DFT results

- the reaction (CH3)3CN* → CH3C(CH3)N* + CH3* on N-terminated ε-TaN(10-11): r2SCAN+rVV10//rev-vdW-DF2 (remark: the same calculation in rev-vdW-DF2 missed its lab check) activation energy (E_a) relative to the adsorbed reactant state 1.15 eV
- surface reaction CH3N_ads → CH2N_ads + H_ads on NiSi(111), Ni/Si termination: optB88-vdW//rev-vdW-DF2 (remark: the same calculation in rev-vdW-DF2 missed its lab check) activation energy (E_a) relative to the adsorbed reactant state 1.04 eV
- surface step cyclo[C(CH2CH3)(SiCl3)CHCHCHCH]* → cyclo[C(CH2CH3)(SiCl2)CHCHCHCH]* + Cl* on the Ni-terminated δ-Ni2Si(100) surface, axes b < a < c: optB88-vdW//rev-vdW-DF2 (remark: the same calculation in rev-vdW-DF2 missed its lab check) activation energy (E_a) relative to the adsorbed reactant state 0.73 eV, E_a,app (from the gas-phase reactant) -1.26 eV
- the reaction Ru(CO)2* → Ru(CO)* + CO* on Ru(10-11): r2SCAN+rVV10//rev-vdW-DF2 (remark: the same calculation in rev-vdW-DF2 missed its lab check) activation energy (E_a) relative to the adsorbed reactant state 0.43 eV